Sb2SnTe4 (space group R-3m), neutral Te vacancy (3-fold site), 28-atom supercell, referenced to the pure elements; LDA (remark: doubtful: it includes the strain energy of another functional's geometry); defect formation energy: 1.74 eV